| compound | space group | system | method | H–host binding energy for a single guest atom [eV] | effective volume of one added hydrogen atom [Å³] | change in total magnetic moment of the cell on adding one H atom [Bohr magnetons] |
|---|---|---|---|---|---|---|
| NbRhSn | F-43m | interstitial H | DFT (r2SCAN) | -1.24 | 3.1 | 0.00 |
| Rh3SnB | P4/mbm | interstitial H | DFT (r2SCAN) | -0.64 | 3.5 | 0.00 |
| Ca3Pt | Pnma | H interstitial | DFT (r2SCAN) | 0.87 | -7.8 | 0.00 |
| YPd | Cmcm | H interstitial | DFT (LDA) | 0.57 | 0.6 | 0.00 |